LAK on r²SCAN geometries gives an H on metal at an O vacancy holding one H (charge -1; with two electrons trapped on metals) in low-density amorphous structure of InGaZnO4 at 4.75 grams per cubic centimetre (remark: such values missed their lab check, which had only other elements; a learned potential made the glass; some sites may ionize in a larger cell; some sites aren't minima in HSE06; some sites include a lasting rearrangement of the glass; most sites are probably less stable than at charge +1) a size of the quadrupole coupling C_Q of ²H (mean over the 4 sites where it's bonded to 1 In and 1 Ga) of 0.082 MHz and a size of the quadrupole coupling C_Q of ²H (mean over the 3 sites where it's bonded to 1 In and 1 Zn) of 0.066 MHz.